Computed values

crystal & space group & system & method & result \\
\hline
AsTe$_{2}$O$_{6}$F & Pmn2$_{1}$, no. 31 & - & r2SCAN+D4 & ΔH$_{f}$ -1.3 eV/atom \\
Na$_{2}$S$_{4}$O$_{6}$·2H$_{2}$O & C2, no. 5 & - & r2SCAN & net spin moment 0.0 μB/atom \\
Cs2Pt & P63/mmc & - & HSE06 & theoretical direct gap E$_{g}$^dir 2.59 eV; theoretical band gap including spin-orbit coupling 2.18 eV \\
Ba$_{2}$NH (barium nitride hydride) & R$\bar{3}$m, no. 166 & - & r2SCANh & theoretical direct gap E$_{g}$^dir 2.21 eV; theoretical density 5.01 g/cm^3 \\
marcasite ruthenium diphosphide & - & - & r2SCAN & static k value 28 \\
LaMo$_{2}$Si$_{2}$B & P4/mmm, no. 123 & - & r2SCAN & ΔH$_{f}$ -0.5 eV/atom \\
RbAs$_{4}$O$_{6}$Br & P6/mmm, no. 191 & - & HSE06 & theoretical band gap 4.3 eV \\
Li$_{3}$VO$_{4}$ (lithium orthovanadate) & I$\bar{4}$2m, no. 121 & temperature: 300 & Boltzmann equation in PET-OMat, on a structure that the potential relaxed and DFT didn't & fractional contribution of the wave-like channel to κ$_{ph}$ at T = 300 K from the BTE using a machine-learning potential (MLP) 3 %; four-phonon scattering fraction for heat-carrying phonons at 300 K (BTE, MLIP) 6 %; Λ at κ$_{cum}$/κ$_{L}$ = 0.5 (MLP-based phonon BTE, 300 K) 27.2 nm \\
HoAlSiO & P4/nmm, no. 129 & temperature: 300 & a constant relaxation time in PBEsol with spin-orbit coupling & intrinsic (undoped) thermoelectric power at 300 K 44 μV/K \\
MgPdAl & P4/nmm & - & r2SCAN & net spin moment 0.0 μB/atom \\
Na7Hf6F31 & R-3 & - & r2SCAN & net spin moment 0.0 μB/atom \\
Zr4BSe3 & R3m & - & r2SCAN, harmonic & minimum optical phonon frequency at q = 0 (r2SCAN, imaginary given as negative) 92 cm-1; highest q = 0 phonon frequency from the analytic part of the r2SCAN dynamical matrix 529 cm-1; r2SCAN frequency of the softest cell-doubling mode (imaginary shown as negative) -40 cm-1; frequency of the leading phonon instability in r²SCAN (negative, 0 if no mode is unstable) -40 cm-1; max. phonon freq. (r2SCAN) 575 cm-1 \\